DFT results

PBEsol on HSE06 geometries gives O on P's site next to a vacancy of In in zinc-blende InP (F-43m) (charge -1, spin 1/2, about Cs symmetry, nucleus: P with 3 In at 2.55 Å, with the most spin) (remark: the isotropic part lacks core polarization; in a test radical the isotropic part was over 25% off the all-electron value) a ³¹P isotropic hyperfine interaction a_iso of 231 MHz and a ³¹P anisotropic hyperfine coupling constant b (A∥ = a + 2b) of 183 MHz.
hybrid DFT (HSE06) predicts that a mercury-on-gallium substitution in GaP (charge 0, spin 1/2, about Cs symmetry, nucleus: P with 3 Ga at 2.33 to 2.34 Å and 1 Hg at 2.54 Å, with the most spin) (remark: probably depends on the cell's size; sensitive to the k-mesh; the isotropic part lacks core polarization) has a ³¹P isotropic hyperfine interaction a_iso of 69.4 MHz and a ³¹P anisotropic hyperfine coupling constant b (A∥ = a + 2b) of 79.9 MHz.